{"formula": "NiAs-type LaI", "case": "r2SCAN-optimized geometry", "xc": "PBEsol + Boltzmann transport with a constant mean free path", "remark": "not checked against measurements; the structure isn't fully relaxed; without dispersion, so weakly bound layers or chains may lie too far apart", "transverse orbital magnetoresistance Δρ/ρ (averaged over three axes, with field times mean free path at 100 T nm) [%]": 3.2, "transverse orbital magnetoresistance Δρ/ρ (averaged over three axes, with field times mean free path at 1000 T nm) [%]": 120, "longitudinal orbital magnetoresistance Δρ/ρ (averaged over three axes, with field times mean free path at 100 T nm) [%]": 0.99, "longitudinal orbital magnetoresistance Δρ/ρ (averaged over three axes, with field times mean free path at 1000 T nm) [%]": 18}